Calculated properties

## ligand exchange [Zn(H₂O)₆]²⁺ + CO₃²⁻ ⇄ [Zn(HCO₃)(OH)(H₂O)₃]⁰ + 2 H₂O in aqueous medium, ligand, in any protonation state: carbonate
ωB97M-V/SMD//B3LYP-D4 with no outer waters results
remark: this method missed its lab check; the method's mean absolute error on like measurements is 8.1 log units
log10 of the binding constant at 25 °C: 15.1
standard Gibbs energy of reaction at 25 °C: -86.1 kJ/mol

## a free-standing (011) film of 8 cation layers cut from polar orthorhombic (Pca21) ZrO2, polar axis c, with 1 × (O added as a peroxide) on each face per 38 Å² cell, faces named by its polarization as cut
r2SCAN on r2SCAN+rVV10 geometries results
remark: not checked against measurements; the film left that phase as it relaxed, and what it became depends on the search; rough, as the bare film leaves this phase
energy change from the bare film (per O added as a peroxide, taking up O2, negative if favorable): 0.188 eV

## hydroxyl-covered (0001) face of alpha-Al₂O₃ with 15.3 bridged OH groups/nm², band of the bend of OH bonded to two Al (mixed with the rock of CH3 bonded to Si; the 2nd highest in wavenumber of 3 such; 2 modes per cell) at the reacting site after the step O-H* + SiMe3Cl → O-SiMe3* + HCl, 1.4 nm² per periodic cell
rev-vdW-DF2 results
remark: not checked against measurements; the product may have lower forms
infrared intensity (per cell, field normal to the surface): 28 km/mol

## CHCCHC* dissociation into CCHC* and CH* on Ir(111)
non-spin-polarized r2SCAN+rVV10//rev-vdW-DF2 results
remark: the same calculation in rev-vdW-DF2 missed its lab check; these minima needn't be the lowest
forward barrier from the local minimum just before the transition state: 0.088 eV
reverse barrier from the local minimum just after the transition state: 1.197 eV

## two-atom system of uncharged P and Sc in free space, lowest electronic state found, classical scattering, repulsive part of the potential, P projectile on a stationary Sc target, lab-frame energy
scalar-relativistic r2SCAN results
remark: not checked against measurements
nuclear stopping cross section (at 169 eV): 265 eV Å²
nuclear stopping cross section (at 507 eV): 466 eV Å²
nuclear stopping cross section (at 1689 eV): 685 eV Å²
nuclear stopping cross section (at 5067 eV): 902 eV Å²

## [CrCl(H₂O)₄]+ in water, square pyramidal, quintet
ωB97M-V/SMD//B3LYP-D4 with no outer waters results
HOMO energy: -8.602 eV
LUMO energy (may be a diffuse state): 0.298 eV
continuum solvation energy: -365.4 kJ/mol
dipole moment (about the center of mass): 12.69 D

## Rh2Si (Pnma), (102) surface, outer planes as cut: Rh/Rh/Si/Si at depths of 0.0/0.5/0.7/0.9 Å, axes: 5.5 × 3.9 × 7.4 Å
r2SCAN+rVV10//rev-vdW-DF2 results
remark: not checked against measurements
surface energy (at mid-range chemical potentials): 2.48 J/m²

## dissociation of HfOCl₂ into HfOCl and Cl in the gas phase
PBE0-D3(BJ)//ωB97X-D3(BJ) results
remark: not checked against measurements
bond dissociation energy at 0 K: 4.88 eV

## clean p(2×2)-reconstructed Ge(100) surface with asymmetric (buckled) dimers after uptake of 4.7 F atoms/nm², 1.28 nm² slab cell
r2SCAN+rVV10 results
remark: this method missed its lab check on level shifts
highest occupied level of the slab (relative to vacuum): -6.68 eV
lowest unoccupied level of the slab (relative to vacuum): -5.85 eV

## aqueous cleavage of the Ge-O bond of GeH2(GeH3)-OH (a cluster model of germanium) by HF2⁻, explicit solvation by 3 further H2O, 1 mol dm⁻³ etchant, associative mechanism as an alternative to the lowest route found
ωB97M-V/C-PCM//B3LYP-D4 results
remark: this method missed its lab check; rough, as a constrained structure stands in for a saddle
Gibbs energy barrier at 25 °C (largest rise from the reactants or any minimum reached first): 68.8 kJ/mol

## In-Ga-Zn oxide (amorphous, 2:2:1 metal atomic ratio), O atom (bonded to 2 In and 1 Zn at 1.97 to 2.15 Å), pristine, quenched model 3
r2SCAN results
remark: such values missed their lab check; a learned potential made the glass
quadrupole coupling C_Q of ¹⁷O: 4.10 MHz
field-gradient asymmetry η: 0.69

## low-density amorphous structure of InGaZnO₄ at 5.53 grams per cubic centimetre, 24 Ga atoms, pristine, quenched model 7
HSE06 on r2SCAN geometries results
remark: such values missed their lab check; a learned potential made the glass
mean size of the quadrupole coupling C_Q of ⁷¹Ga (over all): 18.2 MHz
mean size of the quadrupole coupling C_Q of ⁷¹Ga (over the 18 bonded to 4 O): 18.6 MHz
mean size of the quadrupole coupling C_Q of ⁷¹Ga (over the 5 bonded to 5 O): 14.3 MHz

## β-Si3N4(0001) with 6.0 Cl and 6.0 NH per nm², reaction Mo(CO)6 → Mo(CO)5* + CO, 1.50 nm² cell, gas at 10 Pa
transition-state theory on optB88-vdW//r2SCAN+rVV10 results
remark: not checked against measurements
log10 of the rate constant of desorption of the gaseous product in s⁻¹ (250 °C): 12.9

## gas-phase dissociative ionization e⁻ + tBu-amd → (CH3)2CNC(CH3)NC(CH3)3⁺ + CH3 + 2 e⁻, parent molecule: the neutral radical of the N,N'-di-tert-butylacetamidinato ligand
PBE0-D3(BJ)//ωB97X-D3(BJ) results
remark: not checked against measurements
thermochemical threshold energy at 0 K: 8.23 eV

## O at the Σ9 symmetric tilt grain boundary with [1-10] tilt axis and (114) habit plane in fcc Rh, Γ = 1/1.23 atoms/nm²
PBEsol results
remark: only its sign in r2SCAN was checked against measurements; the fracture surfaces are metastable
Rice-Wang change in the work of separation per solute atom (negative if embrittling) (solute at its most stable site on either fracture surface): -2.34 eV

## Sc-doped wurtzite AlN with Sc on 41.7% of cation sites, (0001) film, equibiaxial strain 0%, one SQS realization, cell contents Al₂₈Sc₂₀N₄₈
r2SCAN+rVV10 results
mean Born effective charge of Al (perpendicular to c): 2.67 e
mean Born effective charge of Al (along c): 2.81 e
mean Born effective charge of Sc (perpendicular to c): 3.01 e
mean Born effective charge of Sc (along c): 3.23 e
mean Born effective charge of N (perpendicular to c): -2.81 e
mean Born effective charge of N (along c): -2.98 e

## gas-phase reaction [Sc(NHMe)3]2 → 2 Sc(NHMe)3
CCSD(T)//PBE0-D3(BJ) results
remark: not checked against measurements
dissociation enthalpy at 298 K: 273.7 kJ/mol

## the gas-phase protolysis Ru(EtCp)(dmpd) + HCOOH → Ru(EtCp)(HCOO) + Hdmpd, Hdmpd: 2,4-dimethyl-1,3-pentadiene, dmpd: 2,4-dimethylpentadienyl
PBE0-D3(BJ)//ωB97X-D3(BJ) results
remark: the same calculation in ωB97M-V missed its lab check on activation energies; the saddle lies below the separated products; part of the path wasn't followed, so the barrier may be higher
activation enthalpy at 298 K (from separated reactants, singlet path): 61.0 kJ/mol

## WF₆ + SiH₄ → W(SiH₃)F₅ + HF (silylation, gas phase)
transition-state theory with Eckart tunneling on CCSD(T)//ωB97X-D3(BJ) results
remark: not checked against measurements; its basis overbinds saddles with such heavy atoms, so the barrier is probably too low
log10 of the rate constant in cm³ molecule⁻¹ s⁻¹ (100 °C, high-pressure limit): -43.3
log10 of the rate constant in cm³ molecule⁻¹ s⁻¹ (200 °C, high-pressure limit): -36.8
log10 of the rate constant in cm³ molecule⁻¹ s⁻¹ (300 °C, high-pressure limit): -32.5
log10 of the rate constant in cm³ molecule⁻¹ s⁻¹ (400 °C, high-pressure limit): -29.4

## tetragonal BaTiO3 (P4mm), Fe on Ti's site, in the growth that favours it most, with chemical potentials relative to the elements of -3.16 eV for Fe and -8.88 eV for Ti
r2SCAN with HSE06 band edges results
remark: the perfect host is probably unstable at 0 K; not checked against measurements
formation energy with Fermi level at valence band top (charge +1): -0.44 eV
formation energy with Fermi level at valence band top (charge 0): 0.69 eV
formation energy with Fermi level at valence band top (charge -1): 1.85 eV
formation energy with Fermi level at valence band top (charge -2): 4.61 eV
formation energy with Fermi level in mid gap: 0.20 eV

## polar orthorhombic (Pca21) Hf₀.₅Zr₀.₅O₂ with V on 6.25% of the cation sites and N on 3.12% of the anion sites, stress-free, Hf₁₅Zr₁₅V₂O₆₂N₂ SQS supercell, one configuration
PBEsol results
remark: not checked against measurements
Hill bulk modulus: 186 GPa
Hill shear modulus: 97 GPa

## interstitial molecular O₂ in amorphous indium gallium oxide (In:Ga = 2:1), at a site beside a void where it rests at charge 0 as a triplet O2 molecule, with O bonded to In at 2.60 Å, and O bonded to In at 2.54 Å
HISS results
remark: a learned potential made the glass; not checked against measurements, and a related check on crystals missed; one site in one model; includes a lasting rearrangement of the glass
transition level below conduction band (0/-2): 1.33 eV
transition level below conduction band (0/-1): 1.33 eV
transition level below conduction band (-1/-2): 1.33 eV

## slab model of the tetragonal Hf₀.₅Zr₀.₅O₂ (001) surface (P42/nmc, free-standing, 6 cation layers), Miller indices referred to a 3.6 × 3.6 × 5.2 Å cell, alternating Hf and Zr planes, 3 H₂O adsorbed per 26 Å² cell on each surface
HSE06 on r2SCAN+rVV10 geometries results
remark: not checked against measurements
energy of the crystal that it was cut from relative to the bulk monoclinic (P21/c) phase: 124.3 meV per cation

## Si(110), with one H on each top Si atom, etch step (*Si)(*SiH)2SiF + HF(g) + NH3(g) → (*Si)(*SiH)SiF2 + *SiH2 + NH3(g) (HF breaking the Si-Si chain bond, with NH3 as the proton's relay), 1.25 nm² cell
r2SCAN+rVV10 results
remark: this method missed its lab check on barriers
activation barrier (from the adsorbed state): 1.31 eV
transition-state energy (relative to the separated reactants): 0.32 eV
reverse barrier (from the adsorbed products): 1.10 eV